Computed values

crystal	system	functional	remark	result
the Σ59 (553)[1-10] symmetric tilt grain boundary in bcc Mo	-	DFT-PBEsol	the same calculation in r2SCAN missed its lab check	GBE (grain boundary energy) 2.082 J/m2
Σ3(110)/(114)[1-10] asymmetric tilt GB in bcc Nb	-	DFT-r2SCAN	this method missed its lab check	grain boundary energy (γgb) 1.051 J/m2; areal excess volume 0.12 Å
(43-71) twin-matrix interface in HCP ruthenium	-	DFT-r2SCAN	this method missed its lab check	grain boundary energy (γgb) 1.823 J/m2; areal excess volume 0.23 Å
Σ61 (954)[-111] symmetric tilt grain boundary in fcc Al	-	DFT-r2SCAN	this method missed its lab check	grain boundary energy (γgb) 0.625 J/m2; areal excess volume 0.41 Å
the asymmetric 33.6° grain boundary (-2 -13 5)/(-3 -3 2) (Σ33) in bcc W	-	DFT-PBEsol	not checked against measurements	grain boundary energy (γgb) 2.59 J/m2
(31-42) twin interface in WC-type TaN	-	DFT-r2SCAN	not checked against measurements; a lower structure may exist	grain boundary energy (γgb) 3.222 J/m2; areal excess volume 0.65 Å
Σ19 (331)[1-10] symmetric tilt grain boundary in rock-salt TiN	-	DFT-PBEsol	not checked against measurements	GBE (grain boundary energy) 2.397 J/m2
(307)[010] symmetric tilt grain boundary in MoSi2 with the C11b structure	-	DFT-PBEsol	not checked against measurements	GBE (grain boundary energy) 1.695 J/m2
Σ29(423)[11-2] symmetric tilt GB in fcc Au	-	RPBE	the same calculation in r2SCAN missed its lab check	GBE (grain boundary energy) 0.288 J/m2
Σ27 (115)[1-10] symmetric tilt grain boundary in CsCl-type RuAl	-	DFT-PBEsol	not checked against measurements	GBE (grain boundary energy) 1.740 J/m2
(100) twinning interface in monoclinic HfO2	-	DFT-HSE06	not checked against measurements	GBE (grain boundary energy) 0.071 J/m2
CSL Σ5 symmetric tilt grain boundary on (210), tilt axis [001], in fcc Cu	-	DFT-r2SCAN	this method missed its lab check	GBE (grain boundary energy) 0.998 J/m2; volume expansion per unit grain boundary area 0.35 Å
symmetric [1-210] tilt GB on the (10-12) plane in hcp Hf	-	RPBE	the same calculation in r2SCAN missed its lab check	GBE (grain boundary energy) 0.402 J/m2
(-1 3 -2)/(-1 0 1) asymmetric boundary (θ = 82°) in the C54 phase of TiSi2	cell axes named in order of increasing length, a, b, c	DFT-r2SCAN	not checked against measurements; a lower structure may exist	grain boundary energy (γgb) 1.03 J/m2
(431) symmetric tilt boundary with a Σ13 misorientation about [-111] in face-centred cubic Rh	-	RPBE	the same calculation in r2SCAN missed its lab check	GBE (grain boundary energy) 1.433 J/m2
the Σ27 (115)[1-10] symmetric tilt grain boundary in CsCl-type NiAl	-	DFT-PBEsol	not checked against measurements	GBE (grain boundary energy) 1.112 J/m2
the Σ43 (335)[1-10] symmetric tilt grain boundary in bcc Ta	-	DFT-r2SCAN	this method missed its lab check; a lower structure may exist; may depend on the cell's size	grain boundary energy (γgb) 0.949 J/m2; areal excess volume 0.07 Å
Σ25 (430)[001] symmetric tilt grain boundary in fluorite CoSi2	-	RPBE	not checked against measurements; may include another fault beside the boundary; a lower structure may exist; may depend on the cell's size	GBE (grain boundary energy) 0.807 J/m2
(30-31)[1-210] symmetrical tilt boundary in hexagonal close-packed rhenium	-	DFT-r2SCAN	this method missed its lab check; may depend on the cell's size	grain boundary energy (γgb) 1.528 J/m2; areal excess volume 0.17 Å
asymmetric 61.9° grain boundary (1 -5 5)/(-7 -1 1) (Σ17) in L12 Al3Sc	-	DFT-PBEsol	not checked against measurements; may depend on the cell's size	grain boundary energy (γgb) 0.8 J/m2
(11-22)[1-100] symmetric tilt grain boundary in AlB2-type TiB2	-	DFT-r2SCAN	not checked against measurements	grain boundary energy (γgb) 2.345 J/m2; areal excess volume 0.23 Å
Σ25 (430)[001] symmetric tilt grain boundary in fluorite NiSi2	-	DFT-PBEsol	not checked against measurements; may depend on the cell's size	GBE (grain boundary energy) 0.854 J/m2
the Σ17 (530)[001] symmetric tilt grain boundary in CsCl-type RhAl	-	RPBE	not checked against measurements	GBE (grain boundary energy) 1.380 J/m2
the (001) twin boundary in β-Ga2O3	-	DFT-PBEsol	not checked against measurements	GBE (grain boundary energy) 0.705 J/m2